Computed values

1. CaLaAgSe3 (P2_1/m, No. 11): r2SCAN enthalpy of formation -1.73 eV per atom
2. TaWRhNi5 (Amm2, No. 38): PBEsol electronic DOS in a window of about ±0.2 eV centered on the Fermi energy 0.686 states/eV per atom
3. YPt2NiGa4 (R-3m): HSE03 electronic DOS in a window of about ±0.2 eV centered on the Fermi energy 0.337 states/eV per atom
4. Fe4Pd3Ni (I4/mmm, No. 139), -0.8% biaxial strain in the (001) plane: PBEsol magnetic moment per atom 1.61 μ_B/atom
5. In3GaAl2Sb6 (C222, No. 21): HSE06 computed lowest direct bandgap 0.835 eV
6. AgCu (P2_1/m, No. 11), +1.5% uniaxial strain along [001]: r2SCAN+rVV10 electronic DOS in a window of about ±0.2 eV centered on the Fermi energy 0.292 states/eV per atom
7. Fe5Pb (P4/mmm, No. 123), spins ferromagnetic: HSE06 electronic DOS in a window of about ±0.4 eV centered on the Fermi energy 0.487 states/eV per atom, spin polarisation near the Fermi level -49.88 %, largest atomic spin magnetic moment 3.090 μ_B
8. rutile SnO2 (P42/mnm), -2.25% biaxial strain in the (100) plane: PBEsol computed Eg 1.24 eV; vs measured: unstrained SnO2 (rutile, P42/mnm): band gap 3.5 eV